HSE06 run on 4H-SiC in P63mc, Cl on C's site next to a vacancy of Si, 4H polytype, charge 0, spin 1/2, on the hexagonal site of C and the quasi-cubic site of Si, about C1 symmetry, nucleus: C with 4 Si at 1.87 to 1.90 Å, 2.93 Å from the atom with the most spin finished: carbon-13 contact hyperfine coupling = 15.0 MHz, anisotropic ¹³C HFC A_aniso (A∥ = A_iso + 2A_aniso) = 3.23 MHz, integrated spin magnetization in the atom's Voronoi volume = 0.029 electrons, s-orbital spin population in the atom's PAW sphere = 0.003 electrons, spin-up minus spin-down p occupation in the atom's PAW sphere = 0.016 electrons
PBEsol on HSE06 geometries run on C in Fd-3m, B on C's site next to a vacancy of C, charge -1, spin 1, about C3v symmetry, nucleus: C with 4 C at 1.51 to 1.56 Å, 1.51 Å from the atom with the most spin, mean of 3 alike finished: carbon-13 contact hyperfine coupling = -6.98 MHz, anisotropic ¹³C HFC A_aniso (A∥ = A_iso + 2A_aniso) = 0.68 MHz, integrated spin magnetization in the atom's Voronoi volume = 0.000 electrons